Simulation summary

monoclinic Na2LaSbTeS3 (space group Pm, No. 6) by GGA-PBEsol (remark: doubtful: the cell and its end members may not have kept one structure) → Na2LaSbTe4–Na2LaSbS4 mixing energy (P2/m endmembers as reference) 2.498 meV atom⁻¹
monoclinic Na2LaSbTe3S (space group Pm, No. 6) by GGA-PBEsol (remark: doubtful: the cell and its end members may not have kept one structure) → Na2LaSbTe4–Na2LaSbS4 mixing energy (P2/m endmembers as reference) -0.189 meV atom⁻¹